Compound & Space group & System & Theory & Calculated band gap [eV] \\
\hline
Mg$_{2}$NiCu & Fm$\bar{3}$m, #225 & - & HSE12s & 0.00 \\
Nb$_{4}$W$_{3}$Mo$_{2}$ & P$\bar{3}$m1, #164 & (10$\bar{1}$0) surface plane, thickness t = 11.7 Å & HSE & 0.00 \\